First-principles data

With rev-vdW-DF2, we obtain for SiH₂CH₃ adsorbed on the C₆H₆-precovered, Si-terminated C54-TiSi₂(111) surface (1.7 C₆H₆/nm²) (simulation cell of 1.82 nm² in the surface plane) a shortest adsorbate-surface Si-Si bond length of 2.30 Å, a shortest adsorbate-to-substrate Si–Ti bond distance of 2.85 Å, a shortest adsorbate-to-substrate H–Ti bond distance of 1.96 Å, a d_C–H of the adsorbed species of 1.10 Å, a d_C–Si of the adsorbed species of 1.88 Å and a maximum Si-H bond length within the adsorbate of 1.57 Å. Calculations on adsorbed SiH₃SiH₂SiH₂ on the Si-terminated tetragonal-phase MoSi₂(112) slab with a preadsorbed N(CH₃)₂ coverage of 4.0 nm⁻² (simulation cell of 1.24 nm² in the surface plane) with rev-vdW-DF2 yield a shortest adsorbate-surface Si-Si bond length of 2.38 Å, a d_Si–H of the adsorbed species of 1.50 Å and a longest silicon-silicon bond length in the adsorbate of 2.36 Å.